According to PBEsol, BeAg₂I₄ (space group I4̄2m, no. 121) has an elastic constant C13 of 17.00 GPa, an elastic constant C33 of 27.19 GPa, an elastic constant C44 of 11.22 GPa, a Poisson's ratio (Hill average) of 0.326, a longitudinal speed of sound in a polycrystal of 2.288 km/s and a transverse speed of sound in a polycrystal of 1.163 km/s.

At the r2SCAN level, ordered Si₀.₅Ge₀.₂₅Sn₀.₂₅(010) surface (space group Fmm2, no. 42) (H-terminated 4.8 Å slab) shows a calculated smallest direct gap of 2.099 eV.

At the PBEsol+DMFT level, Mn substituting for Ag in AgInTe2 (space group I-42d) (1 in 8) shows a largest lasting moment of a d shell in the paramagnet of 4.789 μB and a largest instantaneous moment of a d shell of 4.813 μB.

According to GAM, Hf5ZrRu6 (space group Cmmm) has a density of states within about 0.4 eV of the Fermi level of 0.268 states/eV per atom.

At the MS0 level, Sn substituting for As (site 4 of 4) in In7GaAs8 (space group P2) (1 in 16) (remark: doubtful: it includes the strain energy of another functional's geometry) shows a substitution energy of 1.3 eV.

At the r2SCAN+rVV10 level, a P(Si) center in LiScNiSi (space group F4̄3m, no. 216) (sublattice concentration 1/8) shows a calculated widest gap near the Fermi level of 0.784 eV and a calculated gap between filled and empty levels of 0.000 eV.

According to r2SCAN+SOC, Hf₄RhCu(101) surface (space group P4/mmm, no. 123) (12.2 Å thick) has a density of states within about 0.2 eV of the Fermi level of 0.724 states/eV per atom.

At the PBEsol level, a V(Br) (q = 0) center in Sb₄O₅Br₂ (space group P2₁/c, no. 14) (44-atom simulation cell) (remark: doubtful: the cell isn't fully relaxed) shows a net spin moment of the cell of 1 μB and a largest spin moment on one atom of 0.098 μB.

According to PBEsol, ordered Sc₂Sn₀.₂₅Si₀.₂₅Ge₀.₅S (space group C2/m, no. 12) has a density of states within about 0.4 eV of the Fermi level of 0.407 states/eV per atom and an energy of mixing from Sc4SnGeS2 and Sc4SiGeS2 in the P2/m structure of 9.385 meV/atom.

At the mBEEF level, In₂AlAsSb₂ (space group F222, no. 22) shows a density of states within about 0.4 eV of the Fermi level of 0.393 states/eV per atom.

At the PBEsol level, MoCoGa (space group F4̄3m, no. 216) shows a shear modulus (Hill average) of 95.86 GPa, a Young's modulus (Hill average) of 248.7 GPa, an elastic constant C11 of 333.3 GPa, an elastic constant C12 of 139.9 GPa, an elastic constant C44 of 95.31 GPa and a Poisson's ratio (Hill average) of 0.297.

At the WC level, KAt(110) surface (space group Fm3̄m, no. 225) (12.7 Å thick) (remark: doubtful: it includes the strain energy of another functional's geometry) shows a surface energy of 0.2 J/m².

According to BEEF-vdW, TaMoN(112̄0) surface (space group R3m, no. 160) (5.9 Å thick) has a work function of 3.6 eV.

At the BEEF-vdW level, ordered Ba₀.₇₅Ca₀.₂₅ZnSn (space group C2/m, no. 12) (remark: doubtful: it includes the strain energy of another functional's geometry) shows an energy of mixing from CaZnSn and BaZnSn in the P63mc structure of 18.46 meV/atom.

At the PBEsol level, ordered InAs₀.₈Sb₀.₂(100) surface (space group Imm2, no. 44) (6.6 Å thick) shows an electron affinity of 4.5 eV.

At the PBEsol level, a Hᵢ (q = 0) center in LaInO (space group P4/nmm, no. 129) (relative to the pure elements, supercell of 24 atoms) shows a formation energy of -0.1 eV.

At the PBEsol+DMFT level, a substitutional vanadium impurity at the Sn site in chalcopyrite-type ZnSnSb₂ (x_V = 25%) shows a largest lasting moment of a d shell in the paramagnet of 2.971 μB and a largest instantaneous moment of a d shell of 3.283 μB.

According to r2SCAN+SOC, a Nb(V) center in Ta₅VSn₂ (space group P4̄m2, no. 115) (sublattice concentration 1/4) has a substitution energy of -0.4 eV.

At the LDA level, Ta₅Mo₃(010) surface (space group C2/m, no. 12) (8.0 Å thick) (remark: doubtful: it includes the strain energy of another functional's geometry) shows a surface energy of 3.6 J/m².

At the PBEsol level, Sc₂GaSn₃(001) surface (space group I4₁/amd, no. 141) (7.5 Å thick) shows a density of states within about 0.2 eV of the Fermi level of 0.769 states/eV per atom.

At the PBEsol level, Ga₃BNP₃ (space group Cm, no. 8) shows a bulk modulus of 118 GPa.

At the HSE06 level, Hg₃S₂Se(010) surface (space group Cc, no. 9) (19.0 Å thick) shows an electron affinity of 5.1 eV.

At the HSE06 level, LaZnAsN(112̄0) surface (space group R3m, no. 160) (5.9 Å thick) (remark: doubtful: it includes the strain energy of another functional's geometry) shows a surface energy of 0.8 J/m².

At the PET-OMat-S (machine-learned potential) level, a Pt(Al) (q = 0) center in Pt₅AlSi (space group P4/mmm, no. 123) (relative to the pure elements, supercell of 28 atoms) shows a formation energy of 2.8 eV.